First-principles data

monoclinic SiB3N3H4 (space group No. 14)
functional: r2SCAN+rVV10
formation energy: -0.76 eV atom⁻¹

LaPd3Be2 (space group P6/mmm)
functional: a learned potential, harmonic, on a structure that the potential relaxed and DFT didn't
lowest zone-center optical phonon frequency (MLIP, imaginary shown as negative): 78 1/cm
highest Γ-point phonon frequency without LO-TO splitting (machine-learning potential): 526 1/cm
lowest vibrational wavenumber among modes that double the unit cell (machine-learned force field, negative when imaginary): 24 1/cm
most negative phonon frequency (MLIP, 0 if no imaginary modes): 0 1/cm
phonon ω_max (MLIP): 554 1/cm
first moment of the normalised phonon DOS from a machine-learned potential: 223 1/cm

HfWC2 (space group P63/mmc)
functional: DFT (r2SCAN)
formation energy: -0.61 eV atom⁻¹

cubic Ga3Li (space group No. 221)
functional: DFT (r2SCAN)
crystallographic density D_x: 5.61 g cm⁻³
formation energy ΔE_cp relative to the most competing phases: 89 meV/atom
cohesive energy: 2.68 eV atom⁻¹
total density of states (TDOS) at E_F: 0.28 per eV per atom

tetragonal Ru3NiLi2Si2 (space group No. 115)
functional: DFT (r2SCAN)
magnetization M: 0.00 μB/atom

rhombohedral WRbCl6 (space group No. 148)
functional: r2SCAN+rVV10
magnetization M: 0.00 μB/atom

Li2PdPt (space group Pnnm)
functional: r2SCAN+rVV10
free-carrier plasma frequency along the direction where it is highest: 8.04 eV
ħω_p,max − ħω_p,min: 4.81 eV

MgGaGeN3 (space group P21)
functional: a calculation of effective masses (r2SCAN on HSE06's structure, without spin-orbit coupling)
effective hole mass m_h* along the direction of smallest mass: 0.40 m_e
m_h* along the heaviest direction: 3.08 m_e
VB1–VB2 splitting at the VBM: 0.16 eV
minimum interband spacing to the next-higher band over near-edge electron states: 2.29 eV
smallest energy separation to the next band among states near the valence band maximum: 0.07 eV